Within r2SCAN meta-GGA, In2LiNaTe4 in I-4, #82 (shear strain of +1.5% between the [001] and [100] directions) is found to have an energy relative to the unstrained cell of 0.327 meV/atom and a shear stress of 0.193 GPa.

CaMg3Se4 in Cm (-2.4% uniaxial strain along [010]) was studied in vdW-DF-cx, where its energy relative to the unstrained cell equals 1.837 meV/atom and its uniaxial stress, positive in tension equals -0.867 GPa.

Within r2SCAN meta-GGA, trirutile Bi2MgO6 (+3% [001] uniaxial strain, lateral dimensions fixed) is found to have an energy relative to the unstrained cell of 9.612 meV/atom and a uniaxial stress, positive in tension of 7.852 GPa.

Within rev-vdW-DF2, SnPb2Se2Te in P-3m1, #164 (+1.5% equibiaxial strain in (10-10)) is found to have an energy relative to the unstrained cell of 3.196 meV/atom and a mean in-plane stress, positive in tension of 1.063 GPa.

Sn2CN4 in Aea2 (+2.4% uniaxial strain along [001]) was studied in BLYP, where its energy relative to the unstrained cell equals 2.744 meV/atom and its uniaxial stress, positive in tension equals 1.835 GPa.

Au3Cs3P2 in R-3m, #166 (uniaxial strain ∥ [11-20]: +1.5%) was studied in r2SCAN meta-GGA, where its energy relative to the unstrained cell equals 0.346 meV/atom and its uniaxial stress, positive in tension equals 0.225 GPa.

AuLiH2 in R-3m, #166 (-3% [11-20] uniaxial strain, lateral dimensions fixed) was studied in DFT-LDA, where its energy relative to the unstrained cell equals 2.558 meV/atom and its uniaxial stress, positive in tension equals -2.505 GPa.

Within PET-MAD-S 1.6 (machine-learned potential), Al4Ir5RuMo2 in I4/mmm, #139 (uniaxial strain ∥ [100]: -0.8%) is found to have an energy relative to the unstrained cell of 0.825 meV/atom and a uniaxial stress, positive in tension of -2.392 GPa.

GeBi4Te7 in P-3m1 (+3% shear strain between [1-100] and [0001]) was studied in GFN1-xTB (tight binding), where its energy relative to the unstrained cell equals 3.488 meV/atom and its shear stress equals 1.395 GPa.

CdZn2Te3 in Cc (+1.5% biaxial strain in the (001) plane, other dimensions held) was studied in bond-order (force field), where its energy relative to the unstrained cell equals 4.589 meV/atom and its mean in-plane stress, positive in tension equals 1.598 GPa.

ordered Sn0.3Si0.7 in I-4m2, #119 (-1.5% equibiaxial strain in (001)) was studied in HSE06 hybrid DFT, where its energy relative to the unstrained cell equals 4.833 meV/atom and its mean in-plane stress, positive in tension equals -2.174 GPa.

Within r2SCAN meta-GGA, MgO in P4_2/mnm, #136 (uniaxial strain ∥ [110]: -0.5%) is found to have an energy relative to the unstrained cell of 0.168 meV/atom and a uniaxial stress, positive in tension of -0.720 GPa.

Within PET-OMat-S+D3(BJ) (machine-learned potential), TeS2 in P-3m1, #164 (-3% equibiaxial strain in (0001)) is found to have an energy relative to the unstrained cell of 17.62 meV/atom and a mean in-plane stress, positive in tension of -3.849 GPa.

Pb2CsFrF6 in Fm-3m, #225 (under biaxial strain of -2.4% in the (111) plane, other dimensions fixed) was studied in DFT (PBEsol), where its energy relative to the unstrained cell equals 8.286 meV/atom and its mean in-plane stress, positive in tension equals -2.604 GPa.

Within DFT (PBEsol), wurtzite GaP in P6_3mc, #186 (under biaxial strain of +3.6% in the (10-10) plane, other dimensions fixed) is found to have an energy relative to the unstrained cell of 29.90 meV/atom and a mean in-plane stress, positive in tension of 6.427 GPa.

Si7C in P-4m2, #115 (+1% equibiaxial strain in (001)) was studied in MS1, where its energy relative to the unstrained cell equals 2.244 meV/atom and its mean in-plane stress, positive in tension equals 2.103 GPa.

Within r2SCAN meta-GGA, SnCaS2 in P4/mmm, #123 (+3% equibiaxial strain in (001)) is found to have an energy relative to the unstrained cell of 18.24 meV/atom and a mean in-plane stress, positive in tension of 3.764 GPa.

Within MACE-MPA-0 (machine-learned potential), BiCu2LaO2Se2 in P4mm, #99 (under biaxial strain of +1.5% in the (100) plane, other dimensions fixed) is found to have an energy relative to the unstrained cell of 3.828 meV/atom and a mean in-plane stress, positive in tension of 2.146 GPa.

Pt3NiTa6 in Amm2, #38 (-0.75% equibiaxial strain in (100)) was studied in PET-OMat-S (machine-learned potential), where its energy relative to the unstrained cell equals 2.335 meV/atom and its mean in-plane stress, positive in tension equals -2.999 GPa.

rhombohedral BiBaO3 in R-3, #148 (uniaxial strain ∥ [0001]: +0.8%) was studied in r2SCAN meta-GGA, where its energy relative to the unstrained cell equals 0.421 meV/atom and its uniaxial stress, positive in tension equals 1.021 GPa.

Within r2SCAN meta-GGA, Zn2GeSiN4 in I-42m, #121 (-3% [001] uniaxial strain, lateral dimensions fixed) is found to have an energy relative to the unstrained cell of 9.871 meV/atom and a uniaxial stress, positive in tension of -9.599 GPa.

Sn3S2Se4 in P-3m1, #164 (+4.5% equibiaxial strain in (0001)) was studied in r2SCAN+D3(BJ), where its energy relative to the unstrained cell equals 39.00 meV/atom and its mean in-plane stress, positive in tension equals 5.135 GPa.

Within PET-OMAD-S (machine-learned potential), Mg2Si in Fm-3m, #225 (+1.5% equibiaxial strain in (110)) is found to have an energy relative to the unstrained cell of 3.478 meV/atom and a mean in-plane stress, positive in tension of 1.741 GPa.

Within BEEF-vdW, AuKSe2 in P4/mbm, #127 (-1% equibiaxial strain in (100)) is found to have an energy relative to the unstrained cell of 1.052 meV/atom and a mean in-plane stress, positive in tension of -0.557 GPa.

Within DFT-LDA, monoclinic TaBiBa2O6 (+3% equibiaxial strain in (100)) is found to have an energy relative to the unstrained cell of 24.54 meV/atom and a mean in-plane stress, positive in tension of 8.137 GPa.

Within DFT (PBEsol), rhombohedral Al4C3 in R-3m (+1.8% shear strain between [0001] and [11-20]) is found to have an energy relative to the unstrained cell of 1.218 meV/atom and a shear stress of 1.892 GPa.

PbSnSSe in R-3m (-1% biaxial strain in the (0001) plane) was studied in HSE06 hybrid DFT, where its energy relative to the unstrained cell equals 1.714 meV/atom and its mean in-plane stress, positive in tension equals -0.989 GPa.

Rb2YScSe4 in P2/m (+2.4% uniaxial strain along [001], other dimensions held) was studied in AM05, where its energy relative to the unstrained cell equals 3.954 meV/atom and its uniaxial stress, positive in tension equals 1.704 GPa.

Within SevenNet-0+D3(BJ) (machine-learned potential), ThCdNAs in R-3m (+0.75% uniaxial strain along [11-20]) is found to have an energy relative to the unstrained cell of 0.285 meV/atom and a uniaxial stress, positive in tension of 0.597 GPa.

Within r2SCAN meta-GGA, GaIn4P2Sb3 in R3m, #160 (+1.6% equibiaxial strain in (0001)) is found to have an energy relative to the unstrained cell of 5.161 meV/atom and a mean in-plane stress, positive in tension of 1.679 GPa.

ordered Rb2Se0.5Te0.5 in R-3m, #166 (under biaxial strain of -3.6% in the (11-20) plane, other dimensions fixed) was studied in vdW-DF3-opt1, where its energy relative to the unstrained cell equals 13.60 meV/atom and its mean in-plane stress, positive in tension equals -1.428 GPa.

Within HSE06 hybrid DFT, PtRuSc2 in P4/mmm, #123 (+2% equibiaxial strain in (100)) is found to have an energy relative to the unstrained cell of 13.38 meV/atom and a mean in-plane stress, positive in tension of 6.250 GPa.